Computed values

We ran PBEsol on monoclinic AlGaO3 [C2/m] and found that its cell volume per atom is 10 Å^3/atom. When neutral phosphorus on the cadmium site (3-fold site) in Cd4KP3 [R-3m] ((0001)-oriented, in-plane biaxial strain of -3%, supercell size 32 atoms) is calculated with HSE06, the theoretical highest occupied to lowest unoccupied eigenvalue gap is 0.000 eV.